Computed values

[ωB97M-V with measured sublimation enthalpies and rev-vdW-DF2's formation energy of the solid] reaction of gaseous MoO2Cl2 with 5 SiH2Cl2(g) to give solid MoSi2, 3 SiCl2(g), 6 HCl(g) and 2 H2O(g) (remark: this method missed its lab check): ΔH_r at 298 K = 4.64 eV